ordered Mg0.5Cd0.25Zn0.25Te (Cm, monoclinic), +1.5% uniaxial strain along [010], other dimensions held | DD-RSH-CAM | calculated min. direct gap: 2.673 eV
Ca2CuNiGe2 (P-4m2, tetragonal) | HISS | mean density of states in a window of roughly ±0.2 eV centred on EF: 0.379 states/eV per atom | GH: 39.76 GPa | Young's modulus E in the Hill approximation: 98.36 GPa | elastic stiffness constant C11: 143.3 GPa | elastic stiffness constant C12: 18.60 GPa | elastic stiffness constant C13: 36.82 GPa
spinel Ni2GeO4 | HSE06 | calculated band gap: 3.8 eV
ordered FrNaTe0.5Se0.5 (Imma, orthorhombic) | r²SCAN | directional harmonic mean hole mass ⟨1/mh*⟩⁻¹: 1.008 mₑ | highest zone-center phonon frequency of the computed cell: 187.9 cm⁻¹ | enthalpy of mixing ΔH_mix from the P4/nmm end members FrNaTe and FrNaSe: 10.67 meV atom⁻¹
zinc blende GaSb, at 4.5 GPa | HSE06 | volume: 27 Å³ per atom
Ag4CuAu3Sb4 (I-42m, tetragonal) | MACE-MPA-0 (machine-learned potential) | formation enthalpy: 0.0 eV/atom
SrBeSbH (P3m1, trigonal), +3% uniaxial strain along [0001] | r2SCAN+rVV10 | total energy per atom referenced to zero strain: 3.932 meV atom⁻¹ | tension-positive uniaxial stress: 2.247 GPa
CSi5 (Imm2, orthorhombic) | PET-OMAD-S (machine-learned potential) | Debye temperature derived from elastic moduli: 665.9 K
NiGa2S4 (C2/m), -3% uniaxial strain along [010] | PBEsol+DMFT | maximum PM-phase persistent d-shell moment: 1.759 μ_B | largest instantaneous d-shell moment m_inst: 1.839 μ_B
VCo3Si4 (R3, rhombohedral) | LDA | volume: 11 Å³ per atom
NaIn2BiI6 (R3, rhombohedral) | AM05 | Debye temperature derived from elastic moduli: 68.09 K
ScAuO2 (P6_3/mmc, hexagonal), -1% biaxial strain in the (0001) plane | PBEsol (remark: without LO-TO splitting) | highest-frequency Γ mode without LO–TO splitting: 695 cm⁻¹